Simulation summary

Formula  Space group  Case  Method  Remark  Result
Ag$_5$Cu$_2$  I4/mmm, no. 139  neutral Ag self-interstitial, 35-atom cell, Ag-rich growth conditions  r2SCAN meta-GGA  -  formation energy 2.27 eV
Se$_4$SnSr$_2$  Ama2, no. 40  substitutional Bi on the Se site (4-fold site), on 1 of 16 sublattice sites  BLYP  doubtful: it includes the strain energy of another functional's geometry  substitution energy 2.53 eV
Cu6InO8Cl  Fm-3m  -  r2SCAN meta-GGA  -  density of states within about 0.4 eV of the Fermi level 0.460 states/eV per atom
HgSe$_4$SiTl$_2$  I$\bar{4}$2m, no. 121  (100) surface plane, d$_{slab}$ = 11.9 Å  WC  -  theoretical smallest direct gap 0.921 eV
Ag$_2$Te$_3$  Immm, no. 71  (001) surface plane, d$_{slab}$ = 5.0 Å  DFT (PBEsol)  -  work function 5.17 eV
IrTa  Pmma, no. 51  substitutional Cu on the Ta site (site 2 of 2), on 1 of 12 sublattice sites  r2SCAN meta-GGA  -  substitution energy 1.13 eV
Al3B2As5  R3m  (11-20) surface, 7.5 Å film  rev-vdW-DF2  -  electron affinity 4.24 eV
AgAu$_7$In$_2$Sn$_2$  C2/m, no. 12  substitutional Ga on the Sn site, on 1 of 4 sublattice sites  HSE06 hybrid DFT  doubtful  density of states within about 0.4 eV of the Fermi level 0.306 states/eV per atom
YBiO3  R-3  (0001) surface, 9.8 Å film  rSCAN  -  ionization energy 6.46 eV
ordered Sc$_{0.2}$In$_{0.8}$N  Cm, no. 8  neutral N-site vacancy (site 2 of 5), calculated in a cell of 30 atoms  DD-r²SCANH  -  theoretical widest gap near the Fermi level 1.240 eV; theoretical gap between filled and empty levels 0.554 eV; net spin moment of the cell 1 μB; largest spin moment on one atom 0.085 μB
W2B  I4/mcm  Zn substituting for W, 1 in 16  HSE06 hybrid DFT  -  substitution energy 1.50 eV
Co$_4$FeGe  C2/m, no. 12  (100) surface plane, d$_{slab}$ = 14.9 Å  DFT (PBEsol)  -  work function 4.44 eV
Hf$_2$Si  I4/mcm, no. 140  -  AM05  -  density of states within about 0.4 eV of the Fermi level 0.485 states/eV per atom
SSnTe  R3m, no. 160  neutral Sn antisite on the Te site (3-fold site), calculated in a cell of 24 atoms  r2SCAN meta-GGA  -  density of states within about 0.4 eV of the Fermi level 0.330 states/eV per atom
In$_2$MoO$_8$Te  Cmmm, no. 65  (010) surface plane, d$_{slab}$ = 10.4 Å  r²SCAN+SOC  doubtful: the gap is so narrow that the bands may be crossed or inverted  theoretical band gap 0.13 eV
CLa$_6$O$_5$  C2/m, no. 12  neutral O self-interstitial, calculated in a cell of 36 atoms  v2-sregTM  -  density of states within about 0.4 eV of the Fermi level 0.326 states/eV per atom
ReTe$_4$W  P$\bar{1}$, no. 2  2D sheet, thickness of 2 layers  OFR2  -  density of states within about 0.2 eV of the Fermi level 0.315 states/eV per atom
CoHfO$_8$Sr$_4$  Cmmm, no. 65  neutral O-site vacancy (next to 1 Co), calculated in a cell of 28 atoms  r2SCAN meta-GGA  -  mean outward shift of the defect site's first shell of neighbours 0.129 Å; largest shift of a host atom 0.258 Å
La5IrGa2  Pbam  (100) surface, 19.8 Å film  DFT (PBEsol)  -  surface energy 0.82 J/m2
Hf2Zn2Ga  P4/mbm  (100) surface, 6.4 Å film  DFT (PBEsol)  -  work function 3.71 eV
AlGdH$_6$  R$\bar{3}$m, no. 166  -  DFT (PBEsol)  -  net magnetic moment 0.87 μB/atom
AlCa$_4$Zn  P4/mmm, no. 123  neutral Al antisite on the Ca site (4-fold site), calculated in a cell of 24 atoms  r²SCAN+D3(BJ)  -  density of states within about 0.4 eV of the Fermi level 0.633 states/eV per atom
wolframite-type MgMoO$_4$  P2/c, no. 13  substitutional Ag on the Mo site, 25% Ag-doped  DFT (PBEsol)  -  net spin moment of the cell 1 μB; largest spin moment on one atom 0.348 μB
MgSnZr$_2$  I4/mmm, no. 139  (100) surface plane, d$_{slab}$ = 4.3 Å  MS1  -  density of states within about 0.2 eV of the Fermi level 1.630 states/eV per atom